Simulation summary

## HfO2/SiO2 bilayer on (110) silicon, O atom (bonded to 1 Si at 1.62 Å and 1 Hf at 2.03 Å with an angle of 124°; 2.9 Å from the defect's centre; 0.8 Å into the amorphous HfO2 from the SiO2/HfO2 interface nearest the channel's upper face) at an O vacancy (charge 0; 1.6 Å into the amorphous SiO2 from the SiO2/HfO2 interface nearest the channel's upper face) in a stack
HSE06 ΔSCF results
remark: atoms' shifts narrowly missed their lab check; one small model of the interface; includes this model's interface dipole
ΔEB(O 1s) relative to the average inside the defect-free amorphous SiO2 on the upper channel surface: -1.11 eV

## α-cristobalite SiO2(101) with 4.9 single silanols per nm², O atom (in C2H6AlO; bonded to H and Al; accepting an H bond from O) of the adsorbed product of the step O-AlEt2* + H2O → O-AlEt(OH)* + C2H6 (earlier: AlEt3 monomer binds at O-H and loses Et as C2H6), coverage 0.61 per nm²
r²SCAN ΔSCF on r²SCAN+rVV10 geometries results
remark: not checked against measurements; the product may have lower forms
O 1s BE shift from O with 2 bonded H neighbors in H2O vapor: -2.22 eV
initial-state component of the O 1s binding energy shift with respect to O coordinated by 2 H atoms in gaseous H2O: -0.22 eV
final-state relaxation contribution to the O 1s chemical shift from oxygen bonded to 2 hydrogen atoms in the free H2O molecule: -2.00 eV

## a-In-Zn-O (cation ratio In:Zn = 1:1), O atom (neighbours Zn at 1.92 Å (which has 4 O), Zn at 2.02 Å (4 O), In at 2.13 Å (6 O), Zn at 2.45 Å (5 O); 2.28 Å from the defect) at an O vacancy (charge 0; the missing O was bonded to 1 In and 3 Zn; nearest metals In at 1.5 Å, Zn at 1.7 Å, Zn at 2.4 Å, Zn at 2.4 Å and In at 3.4 Å)
r²SCAN ΔSCF results
remark: not checked against measurements; a learned potential made the glass
O 1s core-level binding energy shift relative to the O average in the defect-free film: -0.44 eV

## hydroxylated wurtzite ZnO(0001) (5.6 bridging OH/nm²), surface O atom (bonded to 4 Zn; 1.7 Å below the surface's top heavy atom; one of 6 alike)
PBEsol ΔSCF on r²SCAN+rVV10 geometries results
remark: the slab has an unscreened polarization field; the slab's own field lowers the top's lines by roughly 0.2 eV against the substrate's
O 1s chemical shift referenced to the substrate's own O 1s line: -0.02 eV

## amorphous multicomponent oxide with In, Ga and Zn cations in a mole ratio of 2:1:1, O atom (neighbours Ga at 1.83 Å (which has 4 O), In at 2.13 Å (5 O), In at 2.16 Å (5 O)), quenched structure 7, no defects
HSE06 ΔSCF on r²SCAN geometries results
remark: not checked against measurements; a learned potential made the glass
O 1s core-level binding energy shift relative to the O average in the defect-free film: -0.10 eV

## a-Ga-Zn-O (cation ratio Ga:Zn = 2:1), O atom (neighbours Ga at 1.90 Å (which has 4 O), Zn at 1.98 Å (4 O), Zn at 2.05 Å (4 O), Zn at 2.10 Å (4 O); 1.75 Å from the defect) at an O vacancy (charge +2; the missing O was bonded to 2 Ga and 2 Zn; nearest metals Ga at 1.8 Å, Zn at 2.3 Å, Zn at 2.6 Å, Ga at 2.6 Å and Zn at 3.0 Å)
LAK ΔSCF on r²SCAN geometries results
remark: not checked against measurements; a learned potential made the glass; includes a lasting rearrangement of the glass; without the cell's charged background, about 0.2 eV higher per unit of positive charge
O 1s core-level binding energy shift relative to the O average in the defect-free film: 0.34 eV

## amorphous multicomponent oxide with In, Ga and Zn cations in a mole ratio of 2:2:1, O atom (of a hydroxyl; neighbours Zn at 2.08 Å (which has 4 O), Zn at 2.08 Å (5 O), In at 2.18 Å (5 O); H at 0.988 Å; 0.99 Å from the defect) at interstitial H (charge +1; as a hydroxyl; nearest metals Zn at 2.5 Å, Zn at 2.6 Å, Ga at 2.7 Å, In at 2.7 Å and In at 2.9 Å)
HSE06 ΔSCF on r²SCAN geometries results
remark: a learned potential made the glass; without the cell's charged background, about 0.2 eV higher per unit of positive charge
O 1s core-level binding energy shift relative to the O average in the defect-free film: 1.38 eV

## amorphous Ga2O3 (a-Ga2O3), O atom (neighbours Ga at 1.86 Å (which has 4 O), Ga at 1.87 Å (5 O), Ga at 1.93 Å (5 O)), quenched structure 4, no defects
r²SCAN ΔSCF results
remark: not checked against measurements; a learned potential made the glass
O 1s core-level binding energy shift relative to the O average in the defect-free film: 0.11 eV

## Si(111), with one CH3 on each top Si atom, O atom (bonded to 2 Si of the surface) of reacted H2O2 (split into H2O (with no bond to the surface) and O (on Si)), coverage 0.87 per nm²
r²SCAN ΔSCF on r²SCAN+rVV10 geometries results
remark: not checked against measurements; other products may be lower
O 1s BE shift (ref. O bound to H and O in H2O2 gas): -6.04 eV
initial-state part of the O 1s shift (relative to O bonded to H and O in gaseous H2O2): -2.46 eV
final-state (screening) part of the O 1s shift (relative to O bonded to H and O in gaseous H2O2): -3.58 eV

## IGZO (P2/m), phosphorus at the oxygen position (P_O), Ga and Zn ordered in rows, charge -1, on the O site with 1 Zn at 1.98 Å and 3 In at 2.15 to 2.17 Å, atom: O with 2 Ga at 1.95 Å and 2 Zn at 2.00 to 2.07 Å, 4.2 Å from the defect
r²SCAN ΔSCF results
remark: such values missed their lab check
O 1s XPS chemical shift vs. the equivalent site in the defect-free crystal: -0.05 eV
O 1s XPS chemical shift vs. the mean of all oxygen sites in the defect-free crystal: 0.21 eV
initial-state contribution to the O 1s core-level shift relative to the same site in the perfect crystal: 0.00 eV
core-hole screening component of the oxygen 1s XPS chemical shift vs. the same crystallographic site in the defect-free crystal: -0.05 eV

## SiO2/Si0.5Ge0.5(001) strained to Si, O atom (bonded to 2 Si at 1.62 to 1.65 Å with an angle of 134°; 3.0 Å from the defect's centre; 1.4 Å into the amorphous SiO2 from the interface) at a Si dangling bond (backed by two Si and one Ge, a centre of the Pb family) with B in place of the Si (charge 0; 1.2 Å into the Si0.5Ge0.5 from the interface) in a stack
PBEsol ΔSCF on HSE06 geometries results
remark: atoms' shifts narrowly missed their lab check; one small model of the interface; the alloy is an ordered stand-in
XPS binding-energy shift of O 1s from the same atom's defect-free value: -0.07 eV
initial-state component of the O 1s CLS vs. the same atom in the defect-free cell: -0.06 eV
final-state component of the O 1s CLS vs. the same atom in the defect-free cell: -0.01 eV

## SiO2-on-silicon system with (111) substrate orientation, O atom (bonded to 2 Si at 1.64 Å with an angle of 122°; 2.6 Å from the defect's centre; 2.6 Å into the amorphous SiO2 from the interface) at an O vacancy (charge 0; 2.2 Å into the amorphous SiO2 from the interface) in a stack
PBEsol ΔSCF on HSE06 geometries results
remark: atoms' shifts narrowly missed their lab check; one small model of the interface
XPS binding-energy shift of O 1s from the same atom's defect-free value: -0.35 eV
initial-state component of the O 1s CLS vs. the same atom in the defect-free cell: -0.10 eV
final-state component of the O 1s CLS vs. the same atom in the defect-free cell: -0.25 eV

## amorphous multicomponent oxide with In, Ga and Zn cations in a mole ratio of 2:3:1, O atom (of a hydroxyl; neighbours Ga at 2.01 Å (which has 5 O), Ga at 2.10 Å (5 O), Ga at 2.17 Å (5 O); H at 0.969 Å; 0.97 Å from the defect) at an O vacancy holding two H (charge +2; as one H on metal and a hydroxyl; the missing O was bonded to 1 In and 2 Ga; nearest metals Ga at 2.0 Å, In at 2.0 Å, Ga at 2.5 Å, Zn at 3.5 Å and Ga at 3.5 Å)
LAK ΔSCF on r²SCAN geometries results
remark: a learned potential made the glass; without the cell's charged background, about 0.2 eV higher per unit of positive charge
O 1s core-level binding energy shift relative to the O average in the defect-free film: 1.45 eV

## non-crystalline Al2O3 layer over a non-crystalline In3GaZn2O8 underlayer, O atom (bonded to 2 Al at 1.71 to 1.73 Å and 1 In at 2.24 Å; 0.6 Å into the amorphous In3GaZn2O8 from the interface) in a stack
r²SCAN ΔSCF on HSE06 geometries results
remark: atoms' shifts narrowly missed their lab check; one small model of the interface
oxygen 1s binding energy minus its average over the interior of the amorphous In3GaZn2O8 layer: 0.26 eV

## metal-insulator-metal stack of monoclinic (010) HfO2 with (001) TiN electrodes and an additional oxygen dose of 3.7 × 10¹⁴ atoms/cm², O atom (bonded to 1 Ti at 2.08 Å and 3 Hf at 2.19 to 2.25 Å; 2.8 Å from the defect's centre; 2.1 Å into the monoclinic HfO2(010) from the electrode's outer plane) at an O vacancy (2.0 Å into the monoclinic HfO2(010) from the electrode's outer plane) in a stack
r²SCAN ΔSCF results
remark: atoms' shifts narrowly missed their lab check; one small model of the interface; includes a wider rearrangement of the stack; atoms move off their sites; the defect has rebonded away from its first site; the shift's zero is unsure by a few tenths of an eV
O 1s core-level shift relative to the mean binding energy 3 to 5.5 Å from the metal in defect-free monoclinic HfO2(010): -0.15 eV

## O-covered Ir(111) (0.25 ML, fcc sites, 2×2), O atom (bonded to S, and to Ir of the surface; one of 2 alike) of intact adsorbed SO2, coverage = 0.98/nm2
r²SCAN ΔSCF on r²SCAN+rVV10 geometries results
remark: not checked against measurements; a bond of the surface opens
ΔBE(O 1s) vs. O bonded to S in SO2(g) (adsorbate-free surface work function Φ added): -3.74 eV
O 1s XPS shift due to initial-state effects, relative to S-bound O in SO2 vapor, after adding the work function of the surface without adsorbate: -0.23 eV
O 1s core-level shift minus its initial-state part, both relative to O bonded to S in gas-phase SO2 and with the adsorbate-free surface work function added: -3.51 eV

## amorphous Al2O3 on bixbyite In2O3(001), O atom (bonded to 4 Al at 1.75 to 2.05 Å; 4.6 Å into the amorphous Al2O3 from the interface) in a stack
r²SCAN ΔSCF on HSE06 geometries results
remark: atoms' shifts narrowly missed their lab check; one small model of the interface; includes this model's interface dipole
core-level O 1s binding-energy shift (relative to the mean line inside the bixbyite In2O3): 1.39 eV

## amorphous HfO2 bearing 6.7 OH groups per square nanometer, O atom (bonded to C, and to Hf of the surface) of intact adsorbed HCOOH, coverage = 0.84/nm2
r²SCAN ΔSCF on r²SCAN+rVV10 geometries results
remark: not checked against measurements; one small patch, and a learned potential made the glass; at best metastable, as a reacted form is lower; less sure, as electrons probably drifted into a level that the hole pulls down
O 1s binding energy shift relative to O bonded to C in gas-phase HCOOH: -1.28 eV
O 1s final-state shift (screening part only) vs. C-bonded O in HCOOH(g): -1.77 eV

## amorphous In-Ga-Zn oxide (In:Ga:Zn = 1:3:6), O atom (neighbours Ga at 1.89 Å (which has 4 O), Ga at 1.91 Å (4 O), Zn at 2.06 Å (5 O), Zn at 2.11 Å (4 O)), defect-free, quenched sample 1
r²SCAN ΔSCF results
remark: not checked against measurements; a learned potential made the glass
O 1s core-level binding energy shift relative to the O average in the defect-free film: 0.56 eV

## amorphous In-Ga-Zn oxide (In:Ga:Zn = 2:1:2), O atom (of a hydroxyl; neighbours Zn at 2.03 Å (which has 5 O), In at 2.10 Å (5 O), Zn at 2.32 Å (6 O); H at 0.990 Å; 0.99 Å from the defect) at an O vacancy holding two H (charge +2; as one H on metal and a hydroxyl; the missing O was bonded to 3 In and 1 Ga; nearest metals Ga at 1.8 Å, In at 2.3 Å, In at 2.5 Å, In at 2.5 Å and Ga at 3.6 Å)
r²SCAN ΔSCF results
remark: a learned potential made the glass; without the cell's charged background, about 0.2 eV higher per unit of positive charge
O 1s core-level binding energy shift relative to the O average in the defect-free film: 1.43 eV

## rutile tin dioxide (P42/mnm), tin vacancy defect (Vac_Sn), charge -4, atom: O with 2 Sn at 1.92 to 1.95 Å, 2.2 Å from the defect
HSE06 ΔSCF on r²SCAN geometries results
remark: such values missed their lab check
change in oxygen 1s binding energy from its perfect-crystal value: -2.97 eV

## CoSi2(111) (bare, Si-Co-Si termination), O atom (bonded to 2 Si of the surface) of adsorbed atomic O, coverage = 0.91/nm2
r²SCAN ΔSCF on r²SCAN+rVV10 geometries results
remark: not checked against measurements; a bond of the surface opens
O 1s CLS relative to O coordinated to 2 H in an isolated H2O molecule, with the pre-adsorption surface work function added: -4.33 eV
oxygen 1s chemical shift (initial-state part, relative to oxygen bonded to 2 H in H2O vapour, after adding the work function of the surface without adsorbates): 1.15 eV
screening contribution to the O 1s binding energy shift with respect to O bound to 2 H in gaseous H2O, with the work function of the adsorbate-free surface added: -5.48 eV

## amorphous multicomponent oxide with In, Ga and Zn cations in a mole ratio of 1:1:4, O atom (neighbours Ga at 1.82 Å (which has 4 O), Zn at 1.92 Å (4 O), In at 2.15 Å (4 O); 2.68 Å from the defect) at an O vacancy (charge +2; the missing O was bonded to 2 Ga and 1 Zn; nearest metals Zn at 2.6 Å, Ga at 3.0 Å, Zn at 3.1 Å, Ga at 3.1 Å and In at 3.1 Å)
LAK ΔSCF on r²SCAN geometries results
remark: not checked against measurements; a learned potential made the glass; includes a lasting rearrangement of the glass; without the cell's charged background, about 0.2 eV higher per unit of positive charge
O 1s core-level binding energy shift relative to the O average in the defect-free film: 0.23 eV

## amorphous multicomponent oxide with In, Ga and Zn cations in a mole ratio of 5:1:6, O atom (neighbours Zn at 1.98 Å (which has 4 O), Zn at 2.00 Å (4 O), In at 2.04 Å (4 O); 3.4 Å from the defect) at interstitial H (charge -1; as H on metal; nearest metals Zn at 1.6 Å, In at 2.0 Å, Zn at 3.0 Å, Ga at 3.1 Å and Zn at 3.2 Å)
r²SCAN ΔSCF results
remark: not checked against measurements; a learned potential made the glass; usually not the lowest form at this charge; without the cell's charged background, about 0.2 eV higher per unit of positive charge
O 1s core-level binding energy shift relative to the O average in the defect-free film: -0.23 eV